{"compound": "Al₄RhRu₃", "space_group": "No. 139", "method": "PBEsol", "remark": "without LO-TO splitting", "maximum zone-center phonon frequency (no LO-TO splitting) [cm-1]": 362}
{"compound": "N₇Sc₅Y₂", "space_group": "No. 12", "method": "PET-MAD-S 1.6 (machine-learned potential)", "remark": "without LO-TO splitting", "maximum zone-center phonon frequency (no LO-TO splitting) [cm-1]": 609}
{"compound": "CsMgTlCl6", "space_group": "P312", "method": "PBEsol", "remark": "without LO-TO splitting", "maximum zone-center phonon frequency (no LO-TO splitting) [cm-1]": 289}
{"compound": "Y3Zn2Ga", "space_group": "P-3m1", "method": "PET-MAD-S 1.6 (machine-learned potential)", "remark": "without LO-TO splitting", "maximum zone-center phonon frequency (no LO-TO splitting) [cm-1]": 166}